DFT results

crystal & symmetry & case & method & remark & result & measured \\
\hline
Mg-doped polar orthorhombic Hf$_{0.5}$Zr$_{0.5}$O$_2$ (Pca2₁) with Mg on 3.12% of cation sites and charge-compensating vacancies on 1.56% of O sites & - & (111) growth plane, +1% biaxial strain, disorder represented by a single quasi-random Zr$_{16}$Hf$_{15}$MgO$_{63}$ supercell & r2SCAN & not checked against measurements & lattice constant a 5.284 Å; lattice constant b 5.075 Å; lattice constant c 5.102 Å & - \\
pristine monoclinic HfO$_2$(-111) & - & etch step *HfBr + HBr(g) → *HfBr-Br + H (on 1 O) (HBr splitting its H-Br bond; once the site has reacted with 1 HBr), lateral cell area of 1.31 nm² & r2SCAN+rVV10 & not checked against measurements; the product isn't quite the equation's; the saddle may be that of another motion & reverse barrier (from an intermediate) 0.70 eV & - \\
outward diffusion of S at the Al-terminated RuAl(100) surface & - & 1.4 S atoms/nm², from its most stable site 2.15 to 4.3 Å deep to that up to 2.15 Å deep & r2SCAN+rVV10 on rescaled rev-vdW-DF2 geometries & not checked against measurements; the saddle leads to a state with a displaced host atom & overall barrier (without zero-point energy) 0.94 eV & - \\
amorphous In-Ga-Zn oxide (In:Ga:Zn = 5:1:6) & - & O atom (bonded to 1 In and 3 Zn; to 1 In and 2 Zn without the defect; 3.70 Å from the defect) at interstitial H (charge -1; as a hydroxyl; nearest metals Zn at 2.4 Å, Zn at 2.5 Å, In at 2.7 Å, Zn at 2.9 Å and Zn at 3.3 Å) & LAK on r2SCAN geometries & such values missed their lab check; a learned potential made the glass; it may ionize in a larger cell; metals trap two of the electrons, and in HSE06 such forms are almost never as stable as charge +1 & quadrupole coupling C_Q of ¹⁷O 3.53 MHz & - \\
the gas-phase dissociation SnCl(NH2)⁻ → SnCl + NH2⁻ & - & - & ωB97M-V//ωB97X-D3(BJ) & not checked against measurements & dissociation energy at 0 K 3.42 eV & - \\
Ru (0001), bare & - & reaction HfCl4 → HfCl3* + Cl* at a full inhibitor layer of isopropanol (bound by iPrOH → C3H7O* + ½ H2; 3.8 per nm²), less one molecule per cell,, 1.57 nm² surface unit cell, gas-phase pressure of 10 Pa & transition-state theory on rev-vdW-DF2//r2SCAN+rVV10 & not checked against measurements; a higher saddle may lie on the way; no saddle was found; the inhibitors move aside, over an unknown barrier; the product can fall back, so it assumes a further step that takes 1 s; the products lie above the transition state; with estimated vibrations & log10 of the net rate per site in s⁻¹, ignoring competing reactions (150 °C) -13.5; log10 of the net rate per site in s⁻¹, ignoring competing reactions (250 °C) -10.9; log10 of the net rate per site in s⁻¹, ignoring competing reactions (350 °C) -9.2 & - \\
dissociation of SnOF into SnF and O in the gas phase & - & - & CCSD(T)//ωB97X-D3(BJ) & not checked against measurements & bond dissociation energy at 0 K 3.40 eV & - \\
wurtzite GaN & - & P-for-Ga substitution, charge +2, defect conc. 1E20 cm-3, w/o free-carrier scattering & r2SCAN + T-matrix and Boltzmann transport & this method missed its lab check on dopants that give free carriers; the defect's scattering is probably a little low & lattice thermal conductivity at 300 K (perpendicular to c) 149 W/(m K); lattice thermal conductivity at 300 K (along c) 143 W/(m K) & - \\
C14 ZrAl$_2$ & P6$_3$/mmc & - & rev-vdW-DF2 & - & energy of formation -0.54 eV/atom & formation enthalpy -40.8 kcal/mol (298 K) \\
(100)-oriented Si slab with a 2×1 reconstruction and every dimer atom singly terminated by Br & - & one impact of a neutral 15 eV Ar atom, incident along the normal, aimed at a point 0.1 Å from the middle of the widest gap between the top atoms, on a line that passes 1.90 Å from Si 1.2 Å below the top and 0.15 Å from Si 2.5 Å below the top, slab at 0 K, depths below the host's highest atom, negative above it & r2SCAN molecular dynamics & the total energy wasn't well conserved; one trajectory, not a mean & gain in potential energy (at 49 fs) 1.36 eV; gain in potential energy (at 57.1 fs) 1.61 eV; gain in potential energy (at 76.8 fs) 9.12 eV; gain in potential energy (at 121.8 fs) 10.56 eV; gain in potential energy (at 289.8 fs) 10.26 eV; gain in potential energy (at 493.5 fs) 5.92 eV & - \\
dissociative electron capture by gaseous SbBr$_2$ to give SbBr + Br⁻ & - & - & B2GP-PLYP-D3(BJ)//ωB97X-D3(BJ) & not checked against measurements & thermochemical threshold energy at 0 K -0.58 eV & - \\
single Pt_Si defect 4.4 Å beneath the Si-terminated t-WSi$_2$(112) surface & - & - & RPBE on rescaled rev-vdW-DF2 geometries & the same calculation in rev-vdW-DF2 missed its lab check on pure metals & substitution energy (Pt taken from solid Pt, Si returned to solid Si) 1.85 eV & - \\
aqueous H$_2$O$_2$ oxidation of the Si–H bond in the SiGe model cluster SiH$_2$(GeH$_3$)–H & - & extra explicit H2O: 3, etchant: 1 mol/L, reaction type: multistep oxidation & ωB97M-V/SMD//B3LYP-D4 & this method missed its lab check & electronic energy of the reactant complex relative to the separated reactants -17.4 kJ/mol; electronic energy of the first transition state relative to the separated reactants (Si-O forms and 2 H transfers) 57.5 kJ/mol; electronic energy of the intermediate relative to the separated reactants (adduct) 56.5 kJ/mol; electronic energy of the second transition state relative to the separated reactants (H-O forms, Si-H breaks and O-O breaks) 102.5 kJ/mol; electronic energy of the product complex relative to the separated reactants -447.9 kJ/mol & - \\
gas-phase reaction Si(NMe2) → Si + NMe2 & - & - & PBE0-D3(BJ) & - & Si-N distance to the leaving ligand in the reactant 1.710 Å; total Wiberg-Mayer bond order to the leaving ligand 1.25; relaxed force constant of the bond that breaks 439 N/m; Bader charge on the leaving ligand in the reactant -0.75 e; electronic dissociation energy to unrelaxed fragments 389 kJ/mol & - \\
a-InGaZnO$_4$ at a low density of 4.75 g/cm³ & - & O atom (bonded to 1 In, 1 Ga and 1 Zn at 1.85 to 2.02 Å), pristine structure from quench run 6 & HSE06 on r2SCAN geometries & such values missed their lab check; a learned potential made the glass & quadrupole coupling C_Q of ¹⁷O 5.78 MHz & - \\
thermal ALD of PtSi on Si-terminated PtSi(011) (b < a < c setting) using PtCl2(CO)2 followed by SiH2I2 & - & doses: 10 Pa for 2 s then 100 Pa for 10 s, with 5 s purges & a mean-field microkinetic model on rev-vdW-DF2 (worse than guessing on published processes) & this model missed its lab check; growth from the precursor alone may be false; the model has no sink for the precursor's carbon, so any that stays limits growth; some by-products' volatility is assumed; saturation is unsure, as dense layers rebuild the surface; no growth of PtSi, with solid C favoured; that may be false, as this functional puts deposition too far uphill; not yet steady & net Pt growth per cycle (200 °C) 0.00 atoms/nm²; net Si growth per cycle (200 °C) 0.00 atoms/nm² & - \\
amorphous indium-zinc oxide (5:1 In:Zn) & - & In atom (bonded to 6 O; 3.50 Å from the defect) at interstitial H (charge -1; as H on metal; nearest metals Zn at 1.6 Å, In at 1.9 Å, In at 2.9 Å, Zn at 3.1 Å and In at 3.5 Å) & r2SCAN & such values missed their lab check, which had only other elements; a learned potential made the glass; usually not the lowest form at this charge & quadrupole coupling C_Q of ¹¹⁵In 255 MHz; field-gradient asymmetry η 0.43 & - \\
a-TiO$_2$ slab with 4.1 surface OH per nm² & - & reaction C4H12NOSi* + H2 → C4H13NOSi + H* at a full inhibitor layer of bis(dimethylamino)dimethylsilane (bound by SiMe2(NMe2)2 + H* → SiC4H12N* + C2H7N; 2.0 per nm²), lateral cell area: 1.46 nm² & r2SCAN+rVV10 & one patch of a glass that a learned potential made & H-O distance at the transition state (a bond that the reaction forms) 1.12 Å; H-Ti distance at the transition state (a bond that the reaction forms) 1.83 Å; H-H distance at the transition state (a bond that the reaction breaks) 1.09 Å; N-Ti distance at the transition state (a bond that the reaction breaks) 2.56 Å; O-Ti distance at the transition state (a bond that the reaction breaks) 2.18 Å; lower bound on the transition state's imaginary frequency 602 cm-1 & - \\
clean (10-10) surface of AlN & - & surface N atom (bonded to 3 Al, and to Si of the adsorbate; 0.2 Å above the adsorbate-free surface's top heavy atom) beside reacted SiMe3Cl (split into C3H9Si (on Al and N) and Cl (on Al)), surface concentration Γ = 1.08 nm⁻² & r2SCAN ΔSCF on r2SCAN+rVV10 geometries & its lab check passed, but had no case like this; other products may be lower & core-level N 1s binding energy (from the vacuum level of the adsorbate-free surface, calibrated to one measured line) 402.05 eV; core-level N 1s binding-energy shift (relative to the substrate's own line) 0.94 eV; initial-state part of the N 1s shift (relative to the substrate's own line) 0.77 eV; final-state (screening) part of the N 1s shift (relative to the substrate's own line) 0.17 eV & - \\
Ni2Si & Pnma & 0.2 at.% excess Ni & PBEsol + dilute-defect thermodynamics & the same calculation in r2SCAN missed its lab check on diffusion in compounds; a lower path may exist & effective activation energy at 300 °C of diffusion by the divacancy, formation plus migration (along b) 2.72 eV & - \\
interstitial H near the a-HfO$_2$/a-Al$_2$O$_3$ interface & - & 2.3 Å deep in the amorphous HfO$_2$ measured from interface #2, number of bonds: 1 to O for charge +1 e, 2 to Hf for charge -1 e & HISS & one site in one model; shallow levels aren't counted; its depth differs with its charge & stable charge with the Fermi level at the VBM of amorphous HfO2 1 e; stable charge with the Fermi level at the CBM of amorphous HfO2 -1 e & - \\
ScF3 & R-3c & - & rev-vdW-DF2 & has imaginary modes & shortest F-F distance 2.860 Å; shortest F-Sc distance 2.024 Å & - \\
methylated amorphous SiO2 (a model of SiOCH), with 2.8 Si-CH3 and 1.4 OH per nm² & - & reaction Ru(chd)(CO)3 → Ru(chd)(CO)2* + CO (Ru(chd)(CO)3 = tricarbonyl(1,3-cyclohexadiene)ruthenium) at a full inhibitor layer of acetic acid (bound by AcOH + OH* → C2H3O2* + H2O; 0.7 per nm²), 1.45 nm² cell & r2SCAN+rVV10 & an unconfirmed saddle; one patch of a glass that a learned potential made; the slab may have a lower form & reacting Ru-O distance at the transition state 2.71 Å; reacting Ru-C distance at the transition state 2.73 Å & - \\
amorphous mixed oxide of indium, gallium and zinc in the atomic proportions 5:1:3 & - & O atom (bonded to 3 In and 1 Zn; 2.88 Å from the defect) at interstitial H (charge +1; as a hydroxyl; nearest metals In at 2.5 Å, In at 2.6 Å, In at 2.7 Å, In at 2.7 Å and In at 3.0 Å) & LAK on r2SCAN geometries & such values missed their lab check; a learned potential made the glass & quadrupole coupling C_Q of ¹⁷O -2.38 MHz & - \\